First-principles data

| compound | space group | method | average distance from the W site to its 8 nearest neighbors [Å] |
|---|---|---|---|
| Nb$_{10}$W | C2/m, no. 12 | r²SCAN | 2.818 |
| W$_{2}$MoTe$_{6}$ | C2/m, no. 12 | r2SCAN+rVV10 | 2.842 |
| WPt2Se4STe | Cm | r²SCAN | 2.719 |